Computed values

Crystal & Space group & System & Theory & Remark & Formation energy [eV] \\
\hline
Os$_{4}$BaSb$_{12}$ skutterudite & - & neutral missing antimony atom, pure-element reservoirs, 34-atom supercell & r²SCAN+SOC & doubtful: it includes the strain energy of another functional's geometry & 2.8 \\
WTa$_{2}$Zr$_{3}$C$_{6}$ & P1, triclinic & neutral missing zirconium atom (site 2 of 3), pure-element reservoirs, 36-atom supercell & PET-MAD-S 1.6 (machine-learned potential) & - & 6.0 \\
Mo$_{3}$NbS$_{2}$Se$_{6}$ & P3m1, trigonal & neutral missing molybdenum atom (site 3 of 3), pure-element reservoirs, 36-atom supercell & vdW-DF-cx & doubtful: it includes the strain energy of another functional's geometry & 5.6 \\
Hg$_{2}$CdSeTe$_{2}$ & Imm2, orthorhombic & neutral missing tellurium atom (next to 2 Cd and 2 Hg), pure-element reservoirs, 30-atom supercell & r2SCAN & - & 1.8 \\
SnGe14C & P3m1 & neutral Ge vacancy (site 11 of 14), 48-atom cell, from the pure elements & PBEsol & - & 2.2 \\
GaIn$_{7}$Se$_{5}$S$_{3}$ & P3m1, trigonal & neutral missing sulfur atom (site 3 of 3), pure-element reservoirs, 48-atom supercell & N12 & doubtful: it includes the strain energy of another functional's geometry & 2.3 \\
Pt$_{4}$CaP$_{2}$ & P4$_{2}$/mnm, tetragonal & neutral missing platinum atom, pure-element reservoirs, 28-atom supercell & PBEsol & - & 0.7 \\
Al$_{3}$GaP$_{3}$As & Cm, monoclinic & neutral copper at an interstitial site, pure-element reservoirs, 32-atom supercell & HSE06 & doubtful: it includes the strain energy of another functional's geometry & 2.1 \\
La2Sb & P4/nmm & neutral La vacancy (5-fold site), 24-atom cell, La-rich & r2SCAN & - & 2.4 \\
BiInTl$_{2}$Br$_{6}$ & R3, rhombohedral & neutral oxygen at an interstitial site, pure-element reservoirs, 30-atom supercell & HSE06 & doubtful: it includes the strain energy of another functional's geometry & -1.3 \\
Pb6S2Se3Te & P-3m1 & neutral Se vacancy (site 1 of 2), 48-atom cell, from the pure elements & r²SCAN+rVV10+SOC & doubtful: it includes the strain energy of another functional's geometry & 2.3 \\
W$_{2}$TaTi & F$\bar{4}$3m, cubic & neutral oxygen at an interstitial site, pure-element reservoirs, 32-atom supercell & r2SCAN & - & -3.1 \\